Ti4NiPt (P4/mmm) was studied in LDA, where its density of states within about 0.4 eV of the Fermi level equals 0.867 states/eV per atom.
Substitutional zinc on the germanium site in Ge1 Ir1 V6 (Pm-3) (on 1 of 4 sublattice sites) was studied in optB88-vdW (remark: doubtful: it includes the strain energy of another functional's geometry), where its substitution energy equals 0.95 eV.
Mo1 N2 Na4 O1 S1 (P1) was studied in HSE, where its mean distance from S to its nearest neighbour equals 2.357 Å.
Within r²SCAN, Au3 Pd1 W1 (Cm) is found to have a formation energy of 0.26 eV/atom.
Within HSE12s, Au4 Ga1 Hf1 (Cmmm) is found to have a density of states within about 0.2 eV of the Fermi level of 0.184 states/eV per atom.
The (111) surface of Sc6Ga2N (Fm-3m) (20.1 Å film) was studied in HSE, where its density of states within about 0.2 eV of the Fermi level equals 0.686 states/eV per atom.
Within HSE, CsK2Au3Sb2 (R-3m) is found to have a calculated widest gap near the Fermi level of 1.476 eV and a calculated gap between filled and empty levels of 1.476 eV.
Substitutional phosphorus on the selenium site in Mg1 S5 Se1 Zn5 (P3m1) (on 1 of 4 sublattice sites) was studied in PBEsol+D3(BJ) (remark: doubtful: the moment doesn't fit the electron count, so bands are partly filled on this k-mesh), where its net spin moment of the cell equals 0.555 μB and its largest spin moment on one atom equals 0.217 μB.
Substitutional bismuth on the cadmium site (site 1 of 2) in Cd1 Hg2 Te3 (Pm) (on 1 of 4 sublattice sites) was studied in SOGGA (remark: doubtful), where its substitution energy equals 1.52 eV.
Pt5S2Se3Te5 (P3m1) was studied in r2SCAN+D3(BJ), where its lattice constant a equals 3.870 Å and its lattice constant c equals 25.28 Å.
Co3 Fe1 Mn1 Ni2 Pt1 (P2/m) was studied in HSE, where its formation energy equals -0.30 eV/atom.
Within HISS, a (010)-oriented Ba1 F8 Sn2 V1 surface (P-1) (film thickness 5.5 Å) is found to have an ionization potential of 4.99 eV.
A sheet of TeSe2 (C2/m) (3 layers) was studied in HSE06+D3 (remark: doubtful), where its hole mass (harmonic mean over directions) equals 0.282 m_e.
Within rev-vdW-DF2, Ir1 Ni1 (R-3m) is found to have a density of states within about 0.2 eV of the Fermi level of 1.520 states/eV per atom and a mean Fermi velocity of 3.496 10⁵ m/s.
Hf3TiPt18In2 (I4mm) was studied in GGA-PBEsol, where its formation energy equals -0.87 eV/atom.
Within HISS, Br1 Ca2 Fe1 O3 (P4/nmm) (remark: not the ground state) is found to have a magnetic moment of 0.71 μB/atom.
Within HSE06+D3(BJ), substitutional vanadium on the tantalum site in 1T-tantalum disulfide (on 1 of 9 sublattice sites) is found to have a substitution energy of -0.32 eV.
Within r2SCAN+SOC, Al3 Cu1 La3 Pd2 (P-62m) (remark: doubtful: it includes the strain energy of another functional's geometry) is found to have a formation energy of -0.70 eV/atom.
a (100)-oriented ordered Ga0.6Al0.4P surface (C2) (film thickness 4.3 Å) was studied in HISS, where its calculated band gap equals 1.57 eV.
A nanosheet of Se6 Te1 Ti2 was studied in mBEEF, where its ionization potential equals 5.79 eV.
Experiment gives bulk SiC (cubic, F-43m) a smallest direct gap of 6.0 eV (300 K). The (10-10) surface of 4H-SiC (P63mc) (10.7 Å film, hydrogen-capped) was studied in r²SCAN, where its calculated smallest direct gap equals 2.967 eV.
The (11-20) surface of Ir7Rh2 (P-31m) (7.0 Å film) was studied in HSE, where its work function equals 5.17 eV.
B substituting for Ga (site 1 of 3) in In3Ga3PSb5 (Cm) (11.1% B) was studied in r2SCANh (remark: doubtful: differences from other cells or methods may come from unequal k-meshes, smearings or other settings), where its calculated widest gap near the Fermi level equals 0.689 eV and its calculated gap between filled and empty levels equals 0.689 eV.
Within r²SCAN, substitutional mercury on the aluminum site (6-fold site) in Al7 Nb6 (R-3m) (on 1 of 28 sublattice sites) is found to have a lattice constant a of 5.177 Å, a lattice constant c of 27.47 Å, a mean distance from the doped site to its 6 nearest neighbours of 2.655 Å and a change in volume per atom of 0.479 %.
A neutral arsenic-site vacancy in As3 Sn3 Y10 (P-62m) (32 atoms/cell) was studied in r²SCAN, where its density of states within about 0.4 eV of the Fermi level equals 0.754 states/eV per atom.
Within PET-OMat-S (machine-learned potential), a (101)-oriented Cu1 Ni1 Zr4 surface (P4/mcc) (film thickness 6.0 Å) is found to have a surface energy of 1.58 J/m2.
A sheet of WMoS3Se (Pmn21) (1 layer) was studied in rVV10, where its electron effective mass equals 0.45 m_e.
Substitutional molybdenum on the titanium site (site 1 of 3) in Si1 Ti5 (Cmmm) (on 1 of 30 sublattice sites) was studied in MACE-MPA-0 (machine-learned potential) (remark: doubtful: it relaxed to a cell whose proportions differ from the given one's by over 8%), where its substitution energy equals 0.16 eV.
strontium hafnate (R-3) was studied in r²SCAN, where its lattice constant a equals 5.634 Å and its lattice constant c equals 16.09 Å.
Within MACE-MPA-0 (machine-learned potential), Ga1 In1 O4 Sr1 (Imma) is found to have a formation energy of -2.13 eV/atom.
RuRh3 (I4/mmm) was studied in PET-OMat-S (machine-learned potential), where its bulk modulus equals 258 GPa.
In experiments on Al2Se3 (phase not stated), the formation enthalpy is -135 kcal/mol (298 K). aluminum selenide (Cmc2_1) was studied in r2SCAN+rVV10, where its formation energy equals -0.98 eV/atom.